DFT results

compound & case & functional & remark & minimum pseudocubic lattice parameter [Å] & second-longest pseudocubic lattice parameter [Å] & pseudocubic long-axis length [Å] \\
\hline
orthorhombic antipolar HfO$_2$ (space group No. 61, Pbca) containing barium on 6.25% of its cation sites and charge-balancing oxygen vacancies on 3.12% of its O sites & ε$_{xx}$ = ε$_{yy}$ = 0% referred to the polar phase's (001) plane, this phase's own lowest-energy orientation, one SQS realization, Hf$_{30}$Ba$_2$O$_{62}$ & r2SCAN+rVV10 & not checked against measurements & 5.013 & 5.101 & 5.278 \\